## Sc2Pt3Al (space group R-3m), neutral Al-on-Pt antisite, 24-atom cell, from the pure elements
MACE-MPA-0 (machine-learned potential) results
ΔE_f: 0.58 eV

## AlGaN2 (space group P3m1), neutral Al vacancy (site 1 of 2), 32-atom cell, from the pure elements
rSCAN results
remark: doubtful: it includes the strain energy of another functional's geometry
ΔE_f: 9.07 eV

## tetragonal titanium trialuminide (space group I4/mmm), hafnium substituting for titanium (HfTi) (site 1 of 2), 12.5% Hf substitution
hybrid DFT (HSE06) results
D(E) averaged from about 0.4 eV below to about 0.4 eV above E_F: 0.272 states/eV per atom

## rhombohedral dizirconium carbide(10-11) slab (space group R-3m), 11.3 Å slab
DFT (LDA) results
remark: doubtful: it includes the strain energy of another functional's geometry
surface energy γ: 2.47 J m-2

## LiNbO3-type zinc metagermanate, rhenium substituting for germanium (ReGe), substitution level 1/8
evGW0@r²SCAN results
calculated ε(lowest unoccupied) − ε(highest occupied): 2.074 eV

## Zr2TaFe (space group P4mm), (110) surface, 10.9 Å film
DFT-PBEsol results
work function Φ: 4.01 eV

## hexagonal Mg2RuIn(0001) slab (space group P6_3/mmc), 4.2 Å slab
rev-vdW-DF2 results
work function Φ: 3.50 eV

## CuMoO4-III (space group P-1), (100) surface, 13.9 Å film
DFT (r2SCAN) results
remark: not the ground state
net magnetic moment μ: 0.17 μ_B/atom

## Mg5Sc3 (space group I4/mmm), (100) surface, 12.6 Å film
hybrid DFT (HSE06) results
work function Φ: 3.75 eV

## tetragonal RhPtAg (space group P4/nmm)
vdW-DF3-opt1 results
D(E) averaged from about 0.4 eV below to about 0.4 eV above E_F: 0.971 states/eV per atom

## tetragonal YAlSn2 (space group P4/mmm)
OFR2 results
D(E) averaged from about 0.4 eV below to about 0.4 eV above E_F: 0.458 states/eV per atom

## monoclinic Cs2CaZn2S4 (space group C2/m)
DFT (r2SCAN) results
heat of formation: -1.49 eV/atom

## tetragonal Pd4Zn2GaSn (space group P4/mmm), neutral gallium on the zinc site (GaZn) (14-fold site), vs. pure elements, 32 atoms/cell
DFT (r2SCAN) results
ΔE_f: 0.24 eV

## Ni2PtF8, (001) film, about 8 Å thick (on the ordered crystal's own axes)
DFT-PBEsol results
remark: not the ground state
E_vac − E_VBM: 6.68 eV

## monoclinic potassium dititanate(010) slab (space group C2/m), 7.5 Å slab
hybrid DFT (HSE06) results
calculated lowest direct bandgap: 5.326 eV

## orthorhombic MgZr3Pt2PdIn2 (space group Amm2)
SevenNet-0 (machine-learned potential) results
bulk elastic modulus: 119 GPa

## trigonal CaPdIn (space group P31m), gold substituting for palladium (AuPd) (next to 3 Ca and 6 In), substitution level 1/9
HSEsol results
D(E) averaged from about 0.4 eV below to about 0.4 eV above E_F: 0.399 states/eV per atom

## rhombohedral Ba2NiP(11-20) slab (space group R3m), 6.1 Å slab
mBEEF results
D(E) averaged from about 0.2 eV below to about 0.2 eV above E_F: 0.604 states/eV per atom

## Ti2NbIn (space group P4/mmm)
MACE-MPA-0 (machine-learned potential) results
remark: without LO-TO splitting
top zone-centre optical mode: 227 1/cm

## monoclinic Pb2TiRuO6 (space group Pm)
HSE06+D3 results
D_calc: 7.987 g/cm^3
mean nearest-neighbour distance: 1.995 Å
cell parameter a: 6.740 Å
b-axis length: 3.133 Å
cell length c: 7.114 Å
interaxial angle β in the conventional cell: 114.2 deg

## thortveitite-type scandium pyrogermanate, tin substituting for scandium (SnSc), substitution level 1/6
SOGGA11 results
remark: doubtful: it includes the strain energy of another functional's geometry
ΔE_sub: 6.47 eV

## orthorhombic TiNb2Ge6 (space group C222), neutral missing niobium atom (VNb), vs. pure elements, 36 atoms/cell
hybrid DFT (HSE06) results
remark: doubtful: it includes the strain energy of another functional's geometry
ΔE_f: 3.58 eV

## monoclinic ordered Sn0.4Ge0.6Se0.8Te0.2(010) slab (space group Cm), 6.1 Å slab
hybrid DFT (HSE06) results
E_vac − E_CBM: 4.04 eV

## tetragonal Co2ZrSi2 (space group I4/mmm), tungsten substituting for zirconium (WZr), substitution level 1/5
DFT (r2SCAN) results
D(E) averaged from about 0.4 eV below to about 0.4 eV above E_F: 0.502 states/eV per atom